r2SCAN meta-GGA predicts that a Si dangling bond (backed by three O) with added NH2 near the interface of SiO2 on the polar faces of 4H-SiC (4.6 Å into the amorphous SiO2 from interface 1, the Si face, (0001), of 4H-SiC against SiO2) (remark: one site in one model; the site was built around H, so may be tight; a lower structure may be missing; not checked against measurements) has an E_b (positive if bound) relative to an isolated NH2 radical at fixed charge 0 of 4.88 eV, a binding energy (positive if bound) relative to a free NH2 radical (Fermi level at the VBM of 4H-SiC) of 3.38 eV, a binding energy (positive if bound) relative to a free NH2 radical (Fermi level at mid-gap of 4H-SiC) of 4.68 eV and a binding energy (positive if bound) relative to a free NH2 radical (Fermi level at the CBM of 4H-SiC) of 4.88 eV.